Simulation summary

We ran DFT (LDA) on perovskite SrTiO3 with 2 Ba for Sr in 8 formula units (one quasi-random cell, stress-free, space group Cm, pseudocubic axes a ≤ b ≤ c, single domain at 0 K and fixed strain) (remark: the same calculation in r2SCAN+rVV10 missed its lab check; a very soft mode makes the permittivity uncertain along one axis; the cell is polar, so this may be a frozen ferroelectric's response; its symmetry isn't settled; omits the quantum motion that keeps real SrTiO3 non-polar) and found that its lowest principal static permittivity is 259, its middle principal static permittivity is 459 and its highest principal static permittivity is 640.
We ran r²SCAN+rVV10 with PBEsol's Born charges and ε∞ on perovskite NaTaO3 ((001) film at 0% biaxial strain, space group Pnma, pseudocubic axes a ≤ b, single domain at 0 K and fixed strain) (remark: this method missed its lab check; the soft mode is very sensitive to the pseudopotentials) and found that its lowest principal static permittivity is 108, its middle principal static permittivity is 111 and its highest principal static permittivity is 143.
When Sr3Ti2O7:Ba (Ruddlesden-Popper structure, 1 Ba in place of Sr per 2 f.u.) (stress-free, space group Cmmm, the ideal Ruddlesden-Popper cell's axes a ≤ b, single domain at 0 K and fixed strain) is calculated with DFT (LDA) (remark: the same calculation in r2SCAN+rVV10 missed its lab check), the lowest principal static permittivity is 27.4, the middle principal static permittivity is 131 and the highest principal static permittivity is 135.
We ran DFT (PBEsol) on rutile TiO2 with 2 Al for Ti and 1 O vacancy in 8 formula units (lowest arrangement found, (100) film at 0% biaxial strain, space group Cm, the ideal rutile cell's axes, single domain at 0 K and fixed strain) (remark: the same calculation in r2SCAN+rVV10 missed its lab check; undoped rutile TiO2 comes out much too soft) and found that its lowest principal static permittivity is 28.2, its middle principal static permittivity is 29.4 and its highest principal static permittivity is 78.4.
When rutile TiO2 with 1 Si for Ti in 8 formula units ((101) film clamped to the lattice of IrO2, space group P-1, the ideal rutile cell's axes, single domain at 0 K and fixed strain) is calculated with r²SCAN+rVV10 with PBEsol's Born charges and ε∞ (remark: this method missed its lab check; undoped rutile TiO2 comes out much too soft), the lowest principal static permittivity is 76.9, the middle principal static permittivity is 99.5 and the highest principal static permittivity is 127.
When rutile TiO2 with 1 Sc for Ti and 1 Sb for Ti in 8 formula units (lowest arrangement found, stress-free, space group C2/m, the ideal rutile cell's axes a ≤ b, single domain at 0 K and fixed strain) is calculated with r²SCAN+rVV10 with PBEsol's Born charges and ε∞ (remark: this method missed its lab check; undoped rutile TiO2 comes out much too soft), the lowest principal static permittivity is 51.5, the middle principal static permittivity is 104 and the highest principal static permittivity is 191.
When perovskite SrTiO3 with 1 Nb for Ti and 1 N for O in 8 formula units (lowest arrangement found, stress-free, space group P1, pseudocubic axes a ≤ b ≤ c, single domain at 0 K and fixed strain) is calculated with DFT (PBEsol) (remark: the same calculation in r2SCAN+rVV10 missed its lab check; a very soft mode makes the permittivity uncertain along one axis; the cell is polar, so this may be a frozen ferroelectric's response; omits the quantum motion that keeps real SrTiO3 non-polar), the lowest principal static permittivity is 80.1, the middle principal static permittivity is 144 and the highest principal static permittivity is 264.
When SrTiO3 (perovskite, 8 f.u. cell, 4 Ca in place of Sr) (one quasi-random cell, (001) film clamped to the lattice of SrRuO3, space group Pm, pseudocubic axes a ≤ b, single domain at 0 K and fixed strain) is calculated with r²SCAN+rVV10 with PBEsol's Born charges and ε∞ (remark: this method missed its lab check; the perovskite cell's tilts and polarity may come from its cation order; for one orientation of the dopants; the cell is polar, so this may be a frozen ferroelectric's response; omits the quantum motion that keeps real SrTiO3 non-polar), the lowest principal static permittivity is 34.6, the middle principal static permittivity is 92.8 and the highest principal static permittivity is 179.
We ran DFT (PBEsol) on a (111) superlattice of perovskite SrTiO3 and SrHfO3 (2 and 2 cation planes in turn, stress-free, space group Pc, pseudocubic axes a ≤ b ≤ c, single domain at 0 K and fixed strain) (remark: the same calculation in r2SCAN+rVV10 missed its lab check; omits the quantum motion that keeps real SrTiO3 non-polar) and found that its lowest principal static permittivity is 68.9, its middle principal static permittivity is 120 and its highest principal static permittivity is 161.
We ran DFT (LDA) on TiO2 in the rutile structure ((110) film strained 50% of the way to the lattice of IrO2, space group Cmm2, the ideal rutile cell's axes a ≤ b, single domain at 0 K and fixed strain) (remark: the same calculation in r2SCAN+rVV10 missed its lab check; the cell is polar, so this may be a frozen ferroelectric's response; undoped rutile TiO2 comes out much too soft) and found that its lowest principal static permittivity is 157, its middle principal static permittivity is 173 and its highest principal static permittivity is 199.
We ran DFT (LDA) on rock-salt MgO with 2 Be for Mg in 16 formula units (one quasi-random cell, (111) film at 0% biaxial strain, space group Cm, pseudocubic axes a ≤ b ≤ c, single domain at 0 K and fixed strain) (remark: the same calculation in r2SCAN+rVV10 missed its lab check; r2SCAN+rVV10 misses the rise in permittivity seen in real (Be,Mg)O films) and found that its lowest principal static permittivity is 9.20, its middle principal static permittivity is 9.99 and its highest principal static permittivity is 10.4.
We ran r²SCAN+rVV10 with PBEsol's Born charges and ε∞ on TiO2 (anatase, 8 f.u.) with Ti partially replaced by 1 Lu and 1 Ta (most stable of the configurations tested, unstressed P2 structure, axes as in ideal anatase with a ≤ b, single-domain constant-strain values at 0 K) (remark: this method missed its lab check; functionals disagree over twofold along one direction; functionals disagree on whether it's polar; the cell is polar, so this may be a frozen ferroelectric's response; its symmetry isn't settled) and found that its lowest principal static permittivity is 21.1, its middle principal static permittivity is 61.7 and its highest principal static permittivity is 73.4.
When a (111)-oriented SrTiO3/CaZrO3 perovskite superlattice (2 and 2 cation planes in turn, stress-free, space group R3, pseudocubic axes a ≤ b ≤ c, single domain at 0 K and fixed strain) is calculated with DFT (LDA) (remark: the same calculation in r2SCAN+rVV10 missed its lab check; the cell is polar, so this may be a frozen ferroelectric's response; omits the quantum motion that keeps real SrTiO3 non-polar), the lowest principal static permittivity is 34.3, the middle principal static permittivity is 35.2 and the highest principal static permittivity is 35.4.
When anatase TiO2 with 2 Y for Ti and 1 O vacancy in 8 formula units (lowest arrangement found, stress-free, space group P1, the ideal anatase cell's axes a ≤ b, single domain at 0 K and fixed strain) is calculated with DFT (PBEsol) (remark: the same calculation in r2SCAN+rVV10 missed its lab check; the anatase cell is probably only metastable; the anatase cell is partly reconstructed), the lowest principal static permittivity is 16.9, the middle principal static permittivity is 20.8 and the highest principal static permittivity is 27.1.
We ran DFT (PBEsol) on TiO2:B,F (rutile, 1 B_Ti + 1 F_O in 8 f.u.) (lowest-energy configuration found, relaxed to zero stress, space group P1, ideal rutile axes with a ≤ b, single domain at 0 K and constant strain) (remark: the same calculation in r2SCAN+rVV10 missed its lab check; the cell is polar, so this may be a frozen ferroelectric's response; undoped rutile TiO2 comes out much too soft) and found that its lowest principal static permittivity is 63.2, its middle principal static permittivity is 78.5 and its highest principal static permittivity is 128.
When perovskite-structured SrTiO3 ((110) film at +1% biaxial strain, space group Cc, pseudocubic axes a ≤ b, single domain at 0 K and fixed strain) is calculated with DFT (PBEsol) (remark: the same calculation in r2SCAN+rVV10 missed its lab check; a very soft mode makes the permittivity uncertain normal to the film; the cell is polar, so this may be a frozen ferroelectric's response; omits the quantum motion that keeps real SrTiO3 non-polar), the lowest principal static permittivity is 76.1, the middle principal static permittivity is 255 and the highest principal static permittivity is 379.
We ran DFT (PBEsol) on perovskite CaTiO3 with 3 Hf for Ti in 8 formula units (one quasi-random cell, stress-free, space group P1, pseudocubic axes a ≤ b ≤ c, single domain at 0 K and fixed strain) (remark: the same calculation in r2SCAN+rVV10 missed its lab check; the cell is polar, so this may be a frozen ferroelectric's response; r2SCAN+rVV10 overestimates undoped CaTiO3's permittivity) and found that its lowest principal static permittivity is 44.1, its middle principal static permittivity is 69.6 and its highest principal static permittivity is 79.3.
We ran r²SCAN+rVV10 with PBEsol's Born charges and ε∞ on MgO:Be (rock salt, 4 Be_Mg in 16 f.u.) (one quasi-random cell, (111) film at +2% biaxial strain, space group P1, pseudocubic axes a ≤ b ≤ c, single domain at 0 K and fixed strain) (remark: this method missed its lab check; for one orientation of the dopants; r2SCAN+rVV10 misses the rise in permittivity seen in real (Be,Mg)O films) and found that its lowest principal static permittivity is 9.27, its middle principal static permittivity is 9.82 and its highest principal static permittivity is 11.4.
When an anatase TiO2 supercell of 8 formula units with 1 Ti replaced by Sr and 2 H added interstitially (most stable of the configurations tested, unstressed P2 structure, axes as in ideal anatase with a ≤ b, single-domain constant-strain values at 0 K) is calculated with DFT (PBEsol) (remark: the same calculation in r2SCAN+rVV10 missed its lab check), the lowest principal static permittivity is 24.9, the middle principal static permittivity is 34.5 and the highest principal static permittivity is 39.2.
When the RP-type layered perovskite Sr3Hf2O7 (stress-free, space group Cmc21, the ideal Ruddlesden-Popper cell's axes a ≤ b, single domain at 0 K and fixed strain) is calculated with r²SCAN+rVV10 with PBEsol's Born charges and ε∞ (remark: not checked against measurements), the lowest principal static permittivity is 16.8, the middle principal static permittivity is 22.8 and the highest principal static permittivity is 32.1.
We ran DFT (LDA) on perovskite SrTiO3 with 4 Ba for Sr in 8 formula units (one quasi-random cell, (110) film at +2% biaxial strain, space group Cc, pseudocubic axes a ≤ b, single domain at 0 K and fixed strain) (remark: the same calculation in r2SCAN+rVV10 missed its lab check; for one orientation of the dopants; the cell is polar, so this may be a frozen ferroelectric's response; omits the quantum motion that keeps real SrTiO3 non-polar) and found that its lowest principal static permittivity is 43.7, its middle principal static permittivity is 133 and its highest principal static permittivity is 176.
We ran DFT (PBEsol) on perovskite SrTiO3 with 4 Ca for Sr in 8 formula units (one quasi-random cell, (001) film clamped to the lattice of SrMoO3, space group Pm, pseudocubic axes a ≤ b, single domain at 0 K and fixed strain) (remark: the same calculation in r2SCAN+rVV10 missed its lab check; the perovskite cell's tilts and polarity may come from its cation order; for one orientation of the dopants; the cell is polar, so this may be a frozen ferroelectric's response; omits the quantum motion that keeps real SrTiO3 non-polar) and found that its lowest principal static permittivity is 27.8, its middle principal static permittivity is 58.2 and its highest principal static permittivity is 65.8.
When perovskite SrTiO3 with 1 Hf for Ti in 4 formula units ((001) film at +2% biaxial strain, space group P1, pseudocubic axes a ≤ b, single domain at 0 K and fixed strain) is calculated with r²SCAN+rVV10 with PBEsol's Born charges and ε∞ (remark: this method missed its lab check; for one orientation of the dopants; the cell is polar, so this may be a frozen ferroelectric's response; omits the quantum motion that keeps real SrTiO3 non-polar), the lowest principal static permittivity is 47.6, the middle principal static permittivity is 65.2 and the highest principal static permittivity is 100.
When perovskite CaTiO3 with 1 V_Ti + 2 V_O per 8 f.u. (stress-free P1 cell, most stable ordering found, pseudocubic frame with a ≤ b ≤ c, single-domain state at 0 K, strain held fixed) is calculated with DFT (LDA) (remark: the same calculation in r2SCAN+rVV10 missed its lab check; the cell is polar, so this may be a frozen ferroelectric's response; r2SCAN+rVV10 overestimates undoped CaTiO3's permittivity), the lowest principal static permittivity is 53.3, the middle principal static permittivity is 58.5 and the highest principal static permittivity is 63.3.